Computed values

hexagonal Gd₂O₃ (112̄0) surface, 7.4 Å film
functional: PBEsol
E_vac − E_CBM: 1.7 eV
experiment: Gd2O3 (Ia-3): electron affinity = 2.5 eV

CoPtSn8 (C222)
functional: r2SCAN
density: 8.710 g/cm^3
mean NN distance: 2.696 Å
lattice parameter a: 6.350 Å
lattice constant b: 11.45 Å
c: 6.311 Å
mean nearest-neighbour (NN) distance of platinum for a coordination number of 8: 2.805 Å

Mg₃SeTe₂ (Cc)
functional: HSE06
minimum interatomic distance: 2.594 Å

Ba₄AsSe₂ (Cmcm)
functional: PBEsol
electronic density of states near the Fermi level (within about 0.4 eV): 0.571 states/eV per atom

YHSe₂, neutral Se vacancy (V_Se) (3-fold site) in a sheet, 32-atom cell
functional: r²SCAN+D3(BJ)-ATM
remark: doubtful
E_vac − E_CBM: 4.1 eV

MgLaCuP2 (P3m1), (11-20) surface, 8.2 Å film
functional: mBEEF
ionisation energy: 4.0 eV

SrNi2Ge (R-3m), (10-10) surface, 9.4 Å film
functional: HSE06
remark: doubtful: it includes the strain energy of another functional's geometry
surface formation energy: 1.4 J/m^2

M-type LuTaO4 (C2/c), Au substituting for Ta, 1 in 4
functional: PBEsol
calculated ε(lowest unoccupied) − ε(highest occupied): 1.423 eV